First-principles data

Compound; Symmetry; Theory; Remark; K/μ; vl [km/s]; Speed of sound (transverse waves) [km/s]; Mean sound velocity vm [km/s]; TD [K]; Minimum phonon thermal conductivity [W/m·K]; expt.
orthorhombic CuAsTe3; Cmc21; r²SCAN+rVV10; -; 3.89; 3.33; 1.46; 1.65; 162; 0.38; -
tetragonal NiRhIr4; P4/mmm; r²SCAN; metallic, and in good metals electrons carry most of the heat; 1.70; 5.58; 3.20; 3.56; 444; 1.2; -
La2CuAl2; C2/m; r²SCAN; metallic, and in good metals electrons carry most of the heat; 2.02; 3.63; 1.98; 2.21; 229; 0.51; -
monoclinic La3Si2O8F; C2/c; r²SCAN; -; 2.54; 5.77; 2.93; 3.29; 404; 1.1; -
Ta4CN3; Pm-3m; r²SCAN; metallic, and in good metals electrons carry most of the heat; 2.24; 6.10; 3.23; 3.61; 487; 1.4; -
triclinic Cu2Mg7O9; P-1; r²SCAN; -; 1.48; 8.44; 5.03; 5.57; 786; 2.3; -
tetragonal Sr2NiSbN; P4/mmm; r²SCAN; metallic, and in good metals electrons carry most of the heat; 1.65; 4.72; 2.73; 3.03; 318; 0.70; -
V5Mn4Ir; P4/mmm; r²SCAN; metallic, and in good metals electrons carry most of the heat; 1.36; 5.22; 3.18; 3.51; 440; 1.1; -
trigonal V2O2(CN2); P-3m1; r²SCAN; -; 4.07; 7.68; 3.30; 3.73; 513; 1.7; -
monoclinic Sr3PdSn3; C2/m; r²SCAN; metallic, and in good metals electrons carry most of the heat; 1.77; 3.72; 2.11; 2.35; 223; 0.45; -
Fe2ScO2(BO3); Pbam; r²SCAN+U; -; 2.54; 7.54; 3.83; 4.29; 584; 1.8; -
orthorhombic Y2Ru2Ir3B4; Fmmm; r²SCAN; metallic, and in good metals electrons carry most of the heat; 2.06; 5.74; 3.11; 3.47; 432; 1.2; -
tetragonal CaNiIn6; P4/mmm; r²SCAN; metallic, and in good metals electrons carry most of the heat; 2.28; 3.64; 1.92; 2.14; 220; 0.50; -
MnPd6Cu5; Cmmm; r²SCAN; metallic, and in good metals electrons carry most of the heat; 3.26; 4.77; 2.22; 2.50; 313; 0.91; -
monoclinic Mg8ZnGa2; C2/m; r²SCAN; metallic, and in good metals electrons carry most of the heat; 2.29; 4.97; 2.61; 2.92; 319; 0.76; -
orthorhombic ScCu5Ga7; Imm2; r²SCAN; metallic, and in good metals electrons carry most of the heat; 1.97; 4.99; 2.74; 3.06; 374; 0.99; -
tetragonal Ba2ZnS2F2; P-4m2; r²SCAN; -; 1.91; 4.54; 2.52; 2.80; 300; 0.69; -
tetragonal SrMgRh; P4/nmm; r²SCAN; metallic, and in good metals electrons carry most of the heat; 1.93; 3.80; 2.10; 2.34; 242; 0.54; -
Sc4RuPd2In; R-3m; r²SCAN; metallic, and in good metals electrons carry most of the heat; 2.91; 4.84; 2.35; 2.64; 297; 0.76; -
V11FeB8; P2/m; r²SCAN; metallic, and in good metals electrons carry most of the heat; 1.25; 9.54; 5.94; 6.55; 915; 2.6; -
hexagonal manganese(II) telluride; -; r²SCAN+rVV10; -; 2.10; 3.82; 2.06; 2.30; 238; 0.53; longitudinal speed of sound = 3.32 km/s (hexagonal, 306 K, in 40 kOe magnetic field), transverse speed of sound = 1.83 km/s (hexagonal, 81 K, in 40 kOe magnetic field), Debye temperature = 160 K (hexagonal)
monoclinic Ca2Ir2In3Ge; Cm; r²SCAN; metallic, and in good metals electrons carry most of the heat; 2.26; 3.78; 2.00; 2.23; 239; 0.56; -
triclinic zinc pyrovanadate; P-1; r²SCAN; -; 2.97; 6.11; 2.95; 3.31; 427; 1.3; -
orthorhombic Ba3In5; Cmcm; r²SCAN; metallic, and in good metals electrons carry most of the heat; 1.48; 3.22; 1.92; 2.12; 193; 0.37; -
orthorhombic MnFeAlSi; Pmmm; r²SCAN; metallic, and in good metals electrons carry most of the heat; 1.60; 6.92; 4.04; 4.48; 577; 1.6; -
tetragonal Ni6GaGe; P4/mmm; r²SCAN; metallic, and in good metals electrons carry most of the heat; 2.07; 6.08; 3.29; 3.68; 491; 1.4; -
tetragonal Mg2In8Ga; P4/mmm; r²SCAN; metallic, and in good metals electrons carry most of the heat; 7.24; 2.88; 0.98; 1.12; 114; 0.32; -
tetragonal MgZrNi2Sb2; I-42d; r²SCAN; -; 1.58; 5.42; 3.17; 3.52; 395; 0.93; -
tetragonal Co3RhIr12; P4/mmm; r²SCAN; metallic, and in good metals electrons carry most of the heat; 1.66; 5.48; 3.17; 3.51; 438; 1.1; -
orthorhombic Hg2CdTeSe2; Cmc21; r²SCAN+rVV10; -; 3.87; 3.02; 1.32; 1.49; 142; 0.32; -
monoclinic CdI3; C2; r²SCAN+rVV10; -; 2.02; 1.84; 1.00; 1.12; 97; 0.18; -
monoclinic AgAuSe; C2/m; r²SCAN; metallic, and in good metals electrons carry most of the heat; 2.25; 2.34; 1.23; 1.38; 144; 0.33; -